| formula | space group | case | functional | remark | result |
|---|---|---|---|---|---|
| α-quartz SiO2 | P3221 | As on Si's site next to N on O's site, charge -1, spin 1/2, about C1 symmetry, nucleus: O with 1 Si at 1.60 Å and 1 As at 1.95 Å, 1.95 Å from the atom with the most spin | r2SCAN on HSE06 geometries | this charge is never the stable one; the sign means little, as η is near 1 | oxygen-17 quadrupole coupling constant (QCC) -4.56 MHz |
| baddeleyite-type hafnium(IV) oxide | - | vacancy-C pair (V_O–C_O), charge +1, spin 1/2, on the O site with 4 Hf at a mean 2.20 Å and the O site with 3 Hf at a mean 2.08 Å, about C1 symmetry, nucleus: O with 4 Hf at 2.13 to 2.31 Å, 2.65 Å from the atom with the most spin | PBEsol on HSE06 geometries | this charge is never the stable one; the sign means little, as η is near 1 | oxygen-17 quadrupole coupling constant (QCC) -0.97 MHz |
| α-aluminum(III) oxide | R-3c | interstitial Cu atom (Cu_i), charge 0, spin 1/2, about C1 symmetry, nucleus: O with 4 Al at 1.80 to 2.21 Å and 1 Cu at 2.22 Å, 2.21 Å from the atom with the most spin | r2SCAN on HSE06 geometries | this charge is never the stable one | oxygen-17 quadrupole coupling constant (QCC) 2.07 MHz; N↑ − N↓ in the atom's Voronoi cell 0.105 electrons |